According to TASK, Rb₃TlNa₂Li₂Te₄ (#42) has a calculated minimum direct band gap of 3.367 eV.
According to mBEEF, K₂MoBr₅I (#107) has a net magnetization of 0.2 Bohr magnetons per atom.
According to r2SCAN meta-GGA, Si5Ge6C (P3m1) (+1.5% uniaxial strain along [0001], other dimensions held) has a mean nearest-neighbour (NN) spacing of 2.307 angstrom, a minimum first-shell distance around C of 2.018 angstrom and a largest C–ligand distance in the first coordination shell of 2.018 angstrom.
At the r2SCAN meta-GGA level, Hg₃Be₂S₅ (#160) (-3% uniaxial strain along [0001], other dimensions held) shows a hole conductivity effective mass (directional harmonic mean) of 0.321 m0, a strain energy per atom of 10.09 meV per atom and a longitudinal stress in uniaxial tension (+) or compression (−) of -5.135 GPa.